Calculated properties

| crystal | space group | case | method | remark | average Poisson strain [%] |
|---|---|---|---|---|---|
| Cu2WS2Se2 | P2 | +3% uniaxial strain along [010] | rev-vdW-DF2 | doubtful | -0.443 |
| tetragonal Tl2SbBi | P4/mmm | +2% uniaxial strain parallel to [001] | PBEsol | - | -0.661 |
| trigonal Mo3CrN4 | P-3m1 | +1.6% uniaxial strain parallel to [1-100] | PBEsol | - | -0.374 |
| trigonal NbWS3Se | P3m1 | +2% uniaxial strain parallel to [11-20] | PBE+D3(BJ) | - | -0.376 |
| hexagonal NbCrSi | P-62m | +0.8% uniaxial strain parallel to [11-20] | PBE | - | -0.243 |
| trigonal TaWN2 | P3m1 | +1% uniaxial strain parallel to [0001] | r2SCAN | - | -0.493 |
| trigonal In2AlSb3 | P3m1 | -1% uniaxial strain parallel to [11-20] | LDA | - | 0.277 |
| trigonal Al3P2As | P3m1 | +1.5% uniaxial strain parallel to [1-100] | PBE | - | -0.358 |
| hexagonal Ga2SeS | P-6m2 | -2% uniaxial strain parallel to [1-100] | PBE+D3(BJ) | - | 0.465 |
| Al3PAs2 | P3m1 | -2% uniaxial strain along [11-20] | PBE | - | 0.483 |
| hexagonal InGaSSe | P-6m2 | -1% uniaxial strain parallel to [1-100] | PBE+D3(BJ) | - | 0.266 |
| InAlN2 | P3m1 | +1% uniaxial strain along [0001] | PBE | - | -0.250 |
| rhombohedral Zr2Rh2BiSb | R3m | +0.5% uniaxial strain parallel to [0001] | PBE | - | -0.152 |
| AlVC2 | P3m1 | +2% uniaxial strain along [0001] | PBEsol | - | -0.426 |
| trigonal InGaN2 | P3m1 | +1% uniaxial strain parallel to [0001] | PBEsol | - | -0.225 |
| tetragonal Mn3CuAs2 | P4mm | +3.6% uniaxial strain parallel to [110] | PBEsol | - | -0.915 |
| Ti4NbN5 | R-3m | +1.5% uniaxial strain along [0001] | LDA | - | -0.431 |
| tetragonal Ag2InGaS4 | I-4 | -1.6% uniaxial strain parallel to [001] | PBE | - | 0.649 |
| rhombohedral In3Ga2P5 | R3m | -1.5% uniaxial strain parallel to [11-20] | PBEsol | - | 0.385 |
| SiO2 | P6222 | +1.5% uniaxial strain along [1-100] | r2SCAN | - | -0.490 |
| SrCaCu2Sb2 | P-3m1 | +1% uniaxial strain along [0001] | PBE | - | -0.160 |
| trigonal Cs2MnNiI6 | P-3m1 | -3.6% uniaxial strain parallel to [1-100] | PBE | - | 0.967 |
| tetragonal SnO2 (tin(IV) oxide) | I4/m | -0.8% uniaxial strain parallel to [001] | PBE | - | 0.258 |
| trigonal HfZrS4 | P-3m1 | -3% uniaxial strain parallel to [1-100] | PBE+D3(BJ) | - | 0.541 |